First-principles data

When HfMo3O6 (P-1) is calculated with r²SCAN, the net magnetic moment μ is 0.01 μ_B/atom.